Simulation summary

Crystal	Symmetry	Theory	Formation energy per atom [eV per atom]
tetragonal Al7NaGe	P4/nmm, No. 129	r2SCAN+rVV10	-0.05
Y15ThN16	Im-3m	r2SCAN	-1.95
tetragonal Tl2Pd	I4/mcm, No. 140	r2SCAN	-0.17
rhombohedral Ga5Be2P5Se2	R3m, No. 160	HSE06	-0.60
trigonal SiOS3	P31, No. 144	r2SCAN	-1.03
Sc2Zr4GeSe12	C2/m	r2SCAN	-1.50
Ba4CaGa2Bi	I4/mcm	r2SCAN	-0.63
LiAcMo6Se6S2	P1	r2SCAN+rVV10	-1.00